With r2SCAN meta-GGA, we obtain for Co₄MoHf (F4̄3m) a DOS within ~0.2 eV of EF of 1.582 states/eV per atom, an orientationally averaged unscreened plasma frequency of 3.045 eV and a direction-averaged ρλ of 9.733 10⁻¹⁶ Ω m². Calculations on TaNb₂TiC₄ (Pmm2) with r2SCAN meta-GGA yield a cell volume per atom of 11.0 Å³ per atom.